Simulation summary

compound, symmetry, theory, remark, result
stannite CdCu₂SiTe₄, -, "an optimally tuned hybrid (PBE-based, with a spin-orbit correction)", -, "computed excess of the least direct gap over the band gap, by the optimally tuned hybrid 0.00 eV"
orthorhombic Ag₂S₂SeSn, Cmc2₁, "an optimally tuned hybrid (PBE-based, with a spin-orbit correction)", -, "computed excess of the least direct gap over the band gap, by the optimally tuned hybrid 0.00 eV"
suanite (magnesium pyroborate), -, an optimally tuned hybrid (PBE-based), -, "computed excess of the least direct gap over the band gap, by the optimally tuned hybrid 0.05 eV; tuned share of exact exchange at short range 38.4 %; spread of the Wannier function that it's tuned on 0.79 Å²"
chalcopyrite As₂MgSn, -, "an optimally tuned hybrid (PBE-based, with a spin-orbit correction)", -, "computed excess of the least direct gap over the band gap, by the optimally tuned hybrid 0.00 eV"
Sr3Al2As4, C2/c, "an optimally tuned hybrid (PBE-based, with a spin-orbit correction)", -, "computed excess of the least direct gap over the band gap, by the optimally tuned hybrid 0.00 eV"
tetragonal Al₃As₂CuSe₂, P4̄m2, "an optimally tuned hybrid (PBE-based, with a spin-orbit correction)", -, "computed excess of the least direct gap over the band gap, by the optimally tuned hybrid 0.00 eV"
Cu2CdSiSeS3, Cm, "an optimally tuned hybrid (PBE-based, with a spin-orbit correction)", -, "computed excess of the least direct gap over the band gap, by the optimally tuned hybrid 0.00 eV"
calcite-type zinc carbonate, -, "an optimally tuned hybrid (PBE-based, with a spin-orbit correction)", -, "computed excess of the least direct gap over the band gap, by the optimally tuned hybrid 0.97 eV"
Cd2Sb2O7, Fd-3m, "an optimally tuned hybrid (PBE-based, with a spin-orbit correction)", -, "computed excess of the least direct gap over the band gap, by the optimally tuned hybrid 0.11 eV"
orthorhombic calcium scandate (CaSc₂O₄), Pnma, an optimally tuned hybrid (PBE-based), -, "computed excess of the least direct gap over the band gap, by the optimally tuned hybrid 0.00 eV; tuned share of exact exchange at short range 27.3 %; spread of the Wannier function that it's tuned on 1.10 Å²"
Cs3ErO3, C2/m, an optimally tuned hybrid (PBE-based), 4f levels left out, "computed excess of the least direct gap over the band gap, by the optimally tuned hybrid 0.00 eV; tuned share of exact exchange at short range 23.6 %; spread of the Wannier function that it's tuned on 1.78 Å²"
tetragonal BeCdGe₂P₄, I4̄, "an optimally tuned hybrid (PBE-based, with a spin-orbit correction)", -, "computed excess of the least direct gap over the band gap, by the optimally tuned hybrid 0.29 eV"
tetragonal BaNdGaO₄ (barium neodymium gallium oxide), I4mm, an optimally tuned hybrid (PBE-based), 4f levels left out, "computed excess of the least direct gap over the band gap, by the optimally tuned hybrid 0.12 eV; tuned share of exact exchange at short range 22.6 %; spread of the Wannier function that it's tuned on 1.71 Å²"
tetragonal CsLa₂NbO₁₀Ti₂, P4mm, "an optimally tuned hybrid (PBE-based, with a spin-orbit correction)", -, "computed excess of the least direct gap over the band gap, by the optimally tuned hybrid 0.07 eV"
monoclinic Cu₂Ga₂SSe₃, C2, "an optimally tuned hybrid (PBE-based, with a spin-orbit correction)", -, "computed excess of the least direct gap over the band gap, by the optimally tuned hybrid 0.00 eV"
orthorhombic Hg₂ZnS₃ (mercury zinc sulfide), Cmc2₁, "an optimally tuned hybrid (PBE-based, with a spin-orbit correction)", -, "computed excess of the least direct gap over the band gap, by the optimally tuned hybrid 0.00 eV"
Li2SnSiS4, I-42m, "an optimally tuned hybrid (PBE-based, with a spin-orbit correction)", -, "computed excess of the least direct gap over the band gap, by the optimally tuned hybrid 0.03 eV"
cubic copper(I) tetracyanoborate (CuBC₄N₄), P4̄3m, "an optimally tuned hybrid (PBE-based, with a spin-orbit correction)", -, "computed excess of the least direct gap over the band gap, by the optimally tuned hybrid 0.13 eV"
eulytine (bismuth orthosilicate), -, "an optimally tuned hybrid (PBE-based, with a spin-orbit correction)", -, "computed excess of the least direct gap over the band gap, by the optimally tuned hybrid 0.07 eV"
triclinic Al₂CaO₁₆Si₆, P1, an optimally tuned hybrid (PBE-based), -, "computed excess of the least direct gap over the band gap, by the optimally tuned hybrid 0.08 eV; tuned share of exact exchange at short range 39.8 %; spread of the Wannier function that it's tuned on 0.81 Å²"
rhombohedral RbErO₂ (rubidium erbium oxide), R3̄m, an optimally tuned hybrid (PBE-based), 4f levels left out, "computed excess of the least direct gap over the band gap, by the optimally tuned hybrid 0.22 eV; tuned share of exact exchange at short range 26.5 %; spread of the Wannier function that it's tuned on 1.35 Å²"
orthorhombic Zr₃TiO₈ (zirconium titanium oxide), Fmm2, "an optimally tuned hybrid (PBE-based, with a spin-orbit correction)", -, "computed excess of the least direct gap over the band gap, by the optimally tuned hybrid 0.07 eV"
monoclinic FHfN, P2₁/c, "an optimally tuned hybrid (PBE-based, with a spin-orbit correction)", -, "computed excess of the least direct gap over the band gap, by the optimally tuned hybrid 0.44 eV"
AgAlO2, P63/mmc, "an optimally tuned hybrid (PBE-based, with a spin-orbit correction)", -, "computed excess of the least direct gap over the band gap, by the optimally tuned hybrid 1.21 eV"